Compound & Case & Theory & Remark & Energy of mixing from PtSe2 and ZrSe2 as such sheets [meV/atom] \\
\hline
zirconium platinum selenide (ZrPt$_3$Se$_8$) & two-dimensional crystal & GFN1-xTB (tight binding) & doubtful: the cell and its end members may not have kept one structure & -105.8 \\